CsEuS2 (space group R-3m), (10-11) surface, ending in half a plane of Cs over S; r²SCAN+rVV10; electron work function: 3.89 eV
AuCu3-type YIn3 (space group Pm-3m), (110) surface, ending in 2 In over YIn; DFT (r2SCAN); electron work function: 4.05 eV
C15 HfMo2, (111) slab, terminated by 3 Mo, with Hf beneath; DFT (r2SCAN); electron work function: 4.69 eV
Ag6GeO4(SO4) (space group I4_1/amd, tetragonal), (101) slab, O-terminated, with 2 Ag, 2 O and O beneath; DFT (r2SCAN); electron work function: 5.51 eV
intermetallic ScNiAl2 (space group Cmcm, orthorhombic), (010) slab, Sc-terminated, with 2 Al beneath; DFT (r2SCAN); electron work function: 3.20 eV
intermetallic TaSn2 (space group Fddd, orthorhombic), (010) slab, terminated by half a plane of Ta2Sn2, with Sn beneath; DFT (r2SCAN); electron work function: 4.15 eV
intermetallic MnIr2 (space group Cm, monoclinic), (100) slab, Ir-terminated, with Mn beneath; DFT (r2SCAN); electron work function: 4.86 eV
zirconium palladium antimonide Zr2PdSb3 (space group P-4m2, tetragonal), (101) slab, Sb-terminated, with Pd beneath; DFT (r2SCAN); electron work function: 4.38 eV
yttrium nickel iridium silicide Y2NiIr4Si3 (space group P-4m2, tetragonal), (001) slab, Y-terminated, with Ir beneath; DFT (r2SCAN); electron work function: 2.74 eV
intermetallic CoRu (space group Pmma, orthorhombic), (101) slab, Co-terminated, with Ru beneath; DFT (r2SCAN); electron work function: 4.59 eV
vanadium chromium germanide V2CrGe (space group P4_2/mmc, tetragonal), (101) slab, VCr-terminated, with 2 V beneath; DFT (r2SCAN); electron work function: 3.91 eV
intermetallic LaYPt2Ga2 (space group P-3m1, trigonal), (10-10) slab, terminated by half a plane of LaY, with PtGa beneath; DFT (r2SCAN); electron work function: 2.70 eV